Computed values

Crystal  Space group  Case  Functional  Result
CrAlSe3  Cmc21  -  rVV10  hole mass (harmonic mean over directions) 0.591 m_e; shear modulus (Hill average) 19.51 GPa; Young's modulus (Hill average) 50.42 GPa; largest spin moment on one atom 2.942 μB; Poisson's ratio (Hill average) 0.292
TiPtS$_{3}$Se  P3m1, no. 156  Sb$_\text{S}$ defect (site 3 of 3), 1/12 substitution  r2SCAN+D3(BJ)-ATM  substitution energy 2.31 eV
La$_{5}$GaSe$_{4}$ (100)  I4/m, no. 87  19.2 Å slab  vdW-DF  density of states within about 0.2 eV of the Fermi level 0.511 states/eV per atom
Mn2IrAl  F-43m  (110) surface, 8.3 Å film  HSE06  work function 4.54 eV